Simulation summary

r2SCAN+rVV10 gives Rb2CdBr2F2 (I4/mmm) a magnetic moment of 0.0 μB/atom.
r2SCAN gives AgTe3 (P21212) a magnetic moment of 0.0 μB/atom.
r2SCAN gives Na2Sr2MnTe4 (P42/mmc, No. 131) a magnetic moment of 0.0 μB/atom.
PBE predicts that Rb3LuBr6 (R-3c, No. 167) has a magnetic moment of 0.0 μB/atom.
r2SCAN+rVV10 predicts that Fr4CsAgBi2 (R-3m) has a magnetic moment of 0.0 μB/atom.
PBE gives D023 ZrAl3 (I4/mmm) a magnetic moment of 0.0 μB/atom.
r2SCAN+U+rVV10 gives Cs2MnPdBr6 (Fm-3m) a magnetic moment of 0.3 μB/atom.
r2SCAN predicts that CrOsO4 (P2/c) has a magnetic moment of 0.0 μB/atom.